Simulation summary

Task: estimate the r2SCAN result for Al3NiHf2 (space group R-3m).
Answer: degree of current spin polarization (negative when minority-spin dominated) 0.00 %, lowest plasma frequency ω_p along any direction 1.77 eV, maximum directional plasma frequency ω_p,max 2.56 eV, resistivity–MFP product 32.6 10⁻¹⁶ Ω m², ρ × λ (best axis) 27.7 10⁻¹⁶ Ω m² and ρλ figure of merit along the least favorable axis 50.4 10⁻¹⁶ Ω m²

Q: What does r2SCAN give for CoTaSi (space group Pnma)?
A: The degree of current spin polarization (negative when minority-spin dominated) is 0.00 %, the lowest plasma frequency ω_p along any direction is 1.18 eV, the maximum directional plasma frequency ω_p,max is 1.75 eV, the resistivity–MFP product is 55.0 10⁻¹⁶ Ω m², the ρ × λ (best axis) is 41.2 10⁻¹⁶ Ω m² and the ρλ figure of merit along the least favorable axis is 75.6 10⁻¹⁶ Ω m².

Task: estimate the r2SCAN result for Al9Ir3Lu2 (space group Cmcm).
Answer: degree of current spin polarization (negative when minority-spin dominated) 0.00 %, lowest plasma frequency ω_p along any direction 2.38 eV, maximum directional plasma frequency ω_p,max 3.98 eV, resistivity–MFP product 21.8 10⁻¹⁶ Ω m², ρ × λ (best axis) 16.8 10⁻¹⁶ Ω m² and ρλ figure of merit along the least favorable axis 43.7 10⁻¹⁶ Ω m²

Task: estimate the r2SCAN result for Ta2MnAl3 (space group R-3m).
Answer: degree of current spin polarization (negative when minority-spin dominated) 0.00 %, lowest plasma frequency ω_p along any direction 2.06 eV, maximum directional plasma frequency ω_p,max 2.23 eV, resistivity–MFP product 27.6 10⁻¹⁶ Ω m², ρ × λ (best axis) 25.0 10⁻¹⁶ Ω m² and ρλ figure of merit along the least favorable axis 29.0 10⁻¹⁶ Ω m²

Task: estimate the r2SCAN result for Ta2CuAl3 (space group P63/mmc).
Answer: degree of current spin polarization (negative when minority-spin dominated) 0.00 %, lowest plasma frequency ω_p along any direction 2.02 eV, maximum directional plasma frequency ω_p,max 3.25 eV, resistivity–MFP product 36.9 10⁻¹⁶ Ω m², ρ × λ (best axis) 23.0 10⁻¹⁶ Ω m² and ρλ figure of merit along the least favorable axis 53.0 10⁻¹⁶ Ω m²

Task: estimate the r2SCAN result for AlPtY (space group Pnma).
Answer: degree of current spin polarization (negative when minority-spin dominated) 0.00 %, lowest plasma frequency ω_p along any direction 2.88 eV, maximum directional plasma frequency ω_p,max 3.87 eV, resistivity–MFP product 19.2 10⁻¹⁶ Ω m², ρ × λ (best axis) 16.7 10⁻¹⁶ Ω m² and ρλ figure of merit along the least favorable axis 25.4 10⁻¹⁶ Ω m²

Task: estimate the r2SCAN result for LaIr2 (space group Fd-3m).
Answer: degree of current spin polarization (negative when minority-spin dominated) 0.00 %, lowest plasma frequency ω_p along any direction 2.51 eV, maximum directional plasma frequency ω_p,max 2.51 eV, resistivity–MFP product 31.7 10⁻¹⁶ Ω m², ρ × λ (best axis) 31.7 10⁻¹⁶ Ω m² and ρλ figure of merit along the least favorable axis 31.7 10⁻¹⁶ Ω m²

Q: What does r2SCAN give for ordered HfGa0.5Al0.5 (space group I4_1md)?
A: The degree of current spin polarization (negative when minority-spin dominated) is 0.00 %, the lowest plasma frequency ω_p along any direction is 2.43 eV, the maximum directional plasma frequency ω_p,max is 3.89 eV, the resistivity–MFP product is 18.7 10⁻¹⁶ Ω m², the ρ × λ (best axis) is 14.9 10⁻¹⁶ Ω m² and the ρλ figure of merit along the least favorable axis is 38.9 10⁻¹⁶ Ω m².

Q: What does r2SCAN give for Ir2W (space group P2_1/m)?
A: The degree of current spin polarization (negative when minority-spin dominated) is 0.00 %, the lowest plasma frequency ω_p along any direction is 2.31 eV, the maximum directional plasma frequency ω_p,max is 2.81 eV, the resistivity–MFP product is 26.9 10⁻¹⁶ Ω m², the ρ × λ (best axis) is 24.0 10⁻¹⁶ Ω m² and the ρλ figure of merit along the least favorable axis is 29.4 10⁻¹⁶ Ω m².

Q: What does r2SCAN give for AlPtNi4Co4 (space group Cmmm)?
A: The degree of current spin polarization (negative when minority-spin dominated) is 50 %, the lowest plasma frequency ω_p along any direction is 3.89 eV, the maximum directional plasma frequency ω_p,max is 4.87 eV, the resistivity–MFP product is 11.7 10⁻¹⁶ Ω m², the ρ × λ (best axis) is 9.8 10⁻¹⁶ Ω m² and the ρλ figure of merit along the least favorable axis is 18.1 10⁻¹⁶ Ω m².

Task: estimate the r2SCAN result for Al4Co3Re (space group R-3m).
Answer: degree of current spin polarization (negative when minority-spin dominated) 0.00 %, lowest plasma frequency ω_p along any direction 3.84 eV, maximum directional plasma frequency ω_p,max 4.56 eV, resistivity–MFP product 12.3 10⁻¹⁶ Ω m², ρ × λ (best axis) 11.1 10⁻¹⁶ Ω m² and ρλ figure of merit along the least favorable axis 15.7 10⁻¹⁶ Ω m²

Task: estimate the r2SCAN result for AlPtSc (space group P6_3/mmc).
Answer: degree of current spin polarization (negative when minority-spin dominated) 0.00 %, lowest plasma frequency ω_p along any direction 4.61 eV, maximum directional plasma frequency ω_p,max 6.07 eV, resistivity–MFP product 12.9 10⁻¹⁶ Ω m², ρ × λ (best axis) 9.1 10⁻¹⁶ Ω m² and ρλ figure of merit along the least favorable axis 16.4 10⁻¹⁶ Ω m²

Task: estimate the r2SCAN result for AcAl2 (space group Fd-3m).
Answer: degree of current spin polarization (negative when minority-spin dominated) 0.00 %, lowest plasma frequency ω_p along any direction 4.10 eV, maximum directional plasma frequency ω_p,max 4.10 eV, resistivity–MFP product 16.8 10⁻¹⁶ Ω m², ρ × λ (best axis) 16.8 10⁻¹⁶ Ω m² and ρλ figure of merit along the least favorable axis 16.8 10⁻¹⁶ Ω m²

Task: estimate the r2SCAN result for AuBe5-type Ni5U.
Answer: degree of current spin polarization (negative when minority-spin dominated) -13 %, lowest plasma frequency ω_p along any direction 1.83 eV, maximum directional plasma frequency ω_p,max 1.83 eV, resistivity–MFP product 27.0 10⁻¹⁶ Ω m², ρ × λ (best axis) 27.0 10⁻¹⁶ Ω m² and ρλ figure of merit along the least favorable axis 27.0 10⁻¹⁶ Ω m²

Task: estimate the r2SCAN result for NiLu (space group Pm-3m).
Answer: degree of current spin polarization (negative when minority-spin dominated) 0.00 %, lowest plasma frequency ω_p along any direction 6.64 eV, maximum directional plasma frequency ω_p,max 6.64 eV, resistivity–MFP product 7.8 10⁻¹⁶ Ω m², ρ × λ (best axis) 7.8 10⁻¹⁶ Ω m² and ρλ figure of merit along the least favorable axis 7.8 10⁻¹⁶ Ω m²

Q: What does r2SCAN give for WTcIr2 (space group Cmcm)?
A: The degree of current spin polarization (negative when minority-spin dominated) is 0.00 %, the lowest plasma frequency ω_p along any direction is 4.51 eV, the maximum directional plasma frequency ω_p,max is 6.19 eV, the resistivity–MFP product is 10.7 10⁻¹⁶ Ω m², the ρ × λ (best axis) is 7.9 10⁻¹⁶ Ω m² and the ρλ figure of merit along the least favorable axis is 13.2 10⁻¹⁶ Ω m².